compound	symmetry	system	functional	remark	net spin magnetic moment per cell [μ_B]	max. atomic spin moment ms [μ_B]
Zn₂SSe	Pm, monoclinic	Sb_S defect (site 1 of 3), 1 out of 6	r2SCAN	doubtful	0.333	0.090
Sb₂AsS₂	C2/m, monoclinic	Mn_Sb defect (3-fold site), 1 out of 12	r²SCAN+D3(BJ)	-	4.001	4.081